Calculated properties

hybrid DFT (HSE06) predicts that a beryllium substitutional on silicon in 3C-SiC (most favourable atomic arrangement for each defect charge) (remark: the spin is unsure; not checked against measurements) has a formation energy relative to the unstrained crystal at -1.5% hydrostatic volume strain, defect charge 0 of -4 meV, a formation energy relative to the unstrained crystal at +1.5% hydrostatic volume strain, defect charge 0 of -4 meV, a strain-induced change in formation energy of the defect in charge state 0, most favourable orientation, (001) biaxial strain of -2% of -108 meV, a strain-induced change in formation energy of the defect in charge state 0, most favourable orientation, (001) biaxial strain of +2% of -87 meV, a change in defect formation energy at -1% strain under uniaxial stress along [110] for charge state 0, most favorable orientation of -19 meV and a change in defect formation energy at +1% strain under uniaxial stress along [110] for charge state 0, most favorable orientation of -32 meV.
hybrid DFT (HSE06) gives C on B's site next to interstitial H in BN (F-43m) (in its lowest form at each charge) (remark: not checked against measurements) a change in defect formation energy at -1.5% volumetric strain under hydrostatic deformation, charge state -2, Fermi level at the VBM of 406 meV, a change in defect formation energy at +1.5% volumetric strain under hydrostatic deformation, charge state -2, Fermi level at the VBM of -403 meV, a ΔEf at -2% biaxial strain in the (001) plane, lowest-energy defect orientation, q = -2, EF = E_VBM of 146 meV, a ΔEf at +2% biaxial strain in the (001) plane, lowest-energy defect orientation, q = -2, EF = E_VBM of -1446 meV, an E_form(ε = -1%) − E_form(ε = 0), uniaxial σ ∥ [110], q = -2, EF = EV, lowest-energy orientation of -132 meV and an E_form(ε = +1%) − E_form(ε = 0), uniaxial σ ∥ [110], q = -2, EF = EV, lowest-energy orientation of -431 meV.